Simulation summary

Task: estimate the HSE06 result for tetragonal Hf$_{2}$Pd$_{3}$Ag [No. 99] (remark: doubtful: it includes the strain energy of another functional's geometry).
Answer: E$_{f}$ -0.8 eV per atom

Q: What does PET-OMat-S (machine-learned potential) give for neutral interstitial He (He$_\text{i}$) in rhombohedral K$_{3}$Cu$_{3}$P$_{2}$ [No. 166] (32-atom cell, from the pure elements)?
A: The E$_{form}$ is 0.4 eV.

Q: What does PBEsol give for monoclinic SrSbS$_{2}$I(010) surface [No. 11] (15.7 Å film)?
A: The electron affinity χ is 3.5 eV.

Q: What does SCAN+rVV10 give for tetragonal Nb$_{5}$S$_{2}$(110) surface [No. 139] (7.1 Å film)?
A: The near-Fermi-level density of states (DOS, window half-width ≈ 0.2 eV) is 0.971 states/eV per atom.

Q: What does PBEsol give for monoclinic ordered GeS$_{0.5}$Te$_{0.5}$(010) surface [No. 11] (6.0 Å film)?
A: The computed smallest valence-to-conduction band gap at the same k-point is 0.554 eV.

Task: estimate the r²SCAN result for a Ta-for-Zr substitution (TaZr) in tetragonal Zr$_{4}$PtSi [No. 124] (6.25% Ta).
Answer: near-Fermi-level density of states (DOS, window half-width ≈ 0.4 eV) 0.889 states/eV per atom

Task: estimate the HSE06 result for a neutral H interstitial in Ba3ZrCr2O9 [P-3m1] (30-atom cell).
Answer: near-Fermi-level density of states (DOS, window half-width ≈ 0.4 eV) 0.084 states/eV per atom, spin polarization P close to the Fermi level 100 %, net spin magnetic moment per cell 9 μB and maximum local spin moment 2.234 μB

Task: estimate the BEEF-vdW result for monoclinic ordered PbS$_{0.2}$Te$_{0.8}$ [No. 12] (remark: doubtful: it includes the strain energy of another functional's geometry).
Answer: E$_{f}$ -0.4 eV per atom

Q: What does r²SCAN give for tetragonal TiCoNiZn [No. 119]?
A: The computed electronic band gap is 0.0 eV.

Task: estimate the PET-MAD-S 1.6 (machine-learned potential) result for monoclinic Pt$_{2}$GaSi [No. 11].
Answer: lowest zone-center optical phonon frequency (negative if imaginary) 61.69 cm-1

Q: What does PBEsol give for the (001) surface of Y2Sb [Pnma] (14.4 Å film)?
A: The computed electronic band gap is 0.0 eV.

Q: What does HSE06 give for tetragonal Sc$_{3}$RhGa$_{2}$(110) surface [No. 123] (4.6 Å film) (remark: doubtful: it includes the strain energy of another functional's geometry)?
A: The surface energy σ is 1.4 J/m2.

Q: What does rSCAN give for trigonal SnW$_{3}$Se$_{8}$ [No. 164] (remark: doubtful: it includes the strain energy of another functional's geometry)?
A: The excess enthalpy over a mechanical mixture of P-3m1 SnSe$_{2}$ and P-3m1 WSe$_{2}$ is 121.0 meV/atom.

Task: estimate the r2SCAN+D3(BJ) result for Rh substituting for Cu in BaCu2O2 [I41/amd] (1 in 12).
Answer: substitution energy 1.5 eV

Q: What does HSE06 give for rhombohedral MgCrO$_{3}$(10-11) surface [No. 148] (8.2 Å film)?
A: The electron affinity χ is 4.1 eV.

Task: estimate the HSE06 result for tetragonal Hf$_{2}$Ge(101) surface [No. 140] (8.2 Å film) (remark: doubtful: it includes the strain energy of another functional's geometry).
Answer: surface energy σ 2.2 J/m2